dititanium carbide, thin film exposing the (100) face, with a thickness of about 10 Å by rev-vdW-DF2 → electronic density of states near the Fermi level (within about 0.2 eV) 0.915 states/eV per atom
Ge₂Si₂TaW (P4/mmm, no. 123) by r2SCAN → electronic density of states near the Fermi level (within about 0.2 eV) 0.221 states/eV per atom
CuTaZn₂ (P4mm, no. 99) by PBEsol → electronic density of states near the Fermi level (within about 0.2 eV) 0.394 states/eV per atom, average vF 6.500 10⁵ m/s, G_VRH 64.86 GPa, Young's modulus (Voigt–Reuss–Hill average) 169.3 GPa, elastic tensor component C11 230.3 GPa, elastic tensor component C12 104.5 GPa
InLa₄Rh(001) (C2/c, no. 15), 11.2 Å slab by r2SCAN → electronic density of states near the Fermi level (within about 0.2 eV) 1.058 states/eV per atom
CuMo (P4/mmm, no. 123) by SCAN+rVV10 → electronic density of states near the Fermi level (within about 0.2 eV) 0.682 states/eV per atom, average vF 5.793 10⁵ m/s
OSn₂Ti₆(0001) (P-3m1, no. 164), 4.7 Å slab by HSE06 → electronic density of states near the Fermi level (within about 0.2 eV) 0.682 states/eV per atom
YCu2As2 (P-3m1), (11-20) surface, 4.0 Å film by r2SCAN+SOC → electronic density of states near the Fermi level (within about 0.2 eV) 0.598 states/eV per atom
Ta₃W, thin film exposing the (110) face, ca. 9 Å thick, outermost tungsten exchanged for rhenium by LDA → electronic density of states near the Fermi level (within about 0.2 eV) 0.934 states/eV per atom
IrRhW, thin film exposing the (010) face, approximately 9 Å thick, indexed in the ordered unit cell, with Ni on the outermost Ir sites by r2SCAN → electronic density of states near the Fermi level (within about 0.2 eV) 0.909 states/eV per atom
AlV₃(110) (P4/mmm, no. 123), 6.5 Å slab by LDA → electronic density of states near the Fermi level (within about 0.2 eV) 1.231 states/eV per atom
MnNiSn (F-43m, no. 216) by MS-B86bl → electronic density of states near the Fermi level (within about 0.2 eV) 0.657 states/eV per atom, average vF 5.272 10⁵ m/s, spin polarization ratio near the Fermi energy -18.81 %, highest spin moment of any atom 3.826 μB
AuLaSi (P-6m2, no. 187) by r2SCAN → electronic density of states near the Fermi level (within about 0.2 eV) 0.615 states/eV per atom, average vF 2.918 10⁵ m/s
SbSeU (P4/nmm, no. 129) by LDA → electronic density of states near the Fermi level (within about 0.2 eV) 2.241 states/eV per atom, spin polarization ratio near the Fermi energy 86.98 %, highest spin moment of any atom 2.181 μB [experimental value: ordered moment 1.5 μB (ZrSiS type, for U)]
Ni₄Rh₃, thin film exposing the (001) face, parent-cubic {100} orientation, thickness of about 12 Å, with replacement of the outermost rhodium by iridium by PBEsol (remark: doubtful) → electronic density of states near the Fermi level (within about 0.2 eV) 1.772 states/eV per atom, highest spin moment of any atom 0.643 μB
Cu₄HfZn₄(100) (I4/mmm, no. 139), 4.2 Å slab by HSE06 (remark: doubtful) → electronic density of states near the Fermi level (within about 0.2 eV) 0.292 states/eV per atom
Al₂NY₆ (Fm-3m, no. 225) by HSE06 → electronic density of states near the Fermi level (within about 0.2 eV) 0.706 states/eV per atom